Calculated properties

We ran MACE-MPA-0 (machine-learned potential) on a neutral O vacancy (site 4 of 6) in Ga3AlO6 in Cm (30-atom cell, from the pure elements) and found that its defect formation energy is 6.3 eV.
When the (110) facet of tetragonal BiNb in I4$_{1}$md, tetragonal (6.8 Å thin film) is calculated with DFT-HSE06, the work function is 3.8 eV.
When the (111) facet of L12 Fe$_{3}$Pt (8.6 Å thin film) is calculated with MEAM (force field), the surface energy is 2.3 J/m².
We ran DFT-PBEsol on fluorine on the nitrogen site (F$_\text{N}$) (next to 6 Zr) in trigonal HfN$_{3}$Zr$_{2}$ in P-3m1, trigonal (dopant: F, 8.33%) (remark: doubtful: the average over energy may be far from the value at the Fermi level itself, and can even change the other way) and found that its density of states within about 0.4 eV of the Fermi level is 0.334 states/eV per atom.
We ran DFT-PBE on the (11-20) facet of hexagonal N$_{2}$TaW in P-6m2, hexagonal (7.2 Å thin film) (remark: doubtful: it includes the strain energy of another functional's geometry) and found that its surface energy is 2.3 J/m².
We ran revPBE on hexagonal Co$_{2}$S$_{6}$Ta$_{9}$ in P-62m, hexagonal and found that its energy of formation is -0.7 eV per atom.
When the (110) surface of Fe2NiNO in I4mm (5.9 Å film) is calculated with DFT-PBE, the computed band gap is 0.0 eV.
We ran r2SCAN+D3(BJ) on antimony on the tin site (Sb$_\text{Sn}$) (next to 6 S) in rhombohedral ordered SnS$_{1.5}$Se$_{0.5}$ in R-3m, rhombohedral (dopant: Sb, 6.25%) and found that its computed gap between filled and empty levels is 0.000 eV.